DFT results

amorphous phase of Ta₂O₅, one He atom, lowest-energy interstitial site of one cell, centre 3.16 Å from the nearest pristine host atom, shortest contact with the host He···O 3.16 Å, static configuration by r²SCAN+rVV10 (remark: a learned potential made the glass) → Bader charge of He -0.01 e, largest displacement of an atom of the glass 0.01 Å, strain energy of the glass 0.00 eV
densified amorphous SiO2, one He atom, at one cell's lowest site, centred 3.01 Å from the nearest atom of the undisturbed glass, closest contact He to O 3.01 Å, at rest by r²SCAN+rVV10 (remark: the glass is a bond-switching model) → Bader charge of He -0.01 e, largest displacement of an atom of the glass 0.01 Å, strain energy of the glass 0.00 eV
carbon-bridged OSG (SiCOH) with bridging CH₂:O = 1:3 (model Si₃₂C₁₆O₄₈H₃₂), one He atom, lowest-energy interstitial site of one cell, centre 2.35 Å from the nearest pristine host atom, shortest contact with the host He···H 2.42 Å, static configuration by r²SCAN+rVV10 (remark: the glass is a bond-switching model) → Bader charge of He -0.01 e, largest displacement of an atom of the glass 0.08 Å, strain energy of the glass 0.00 eV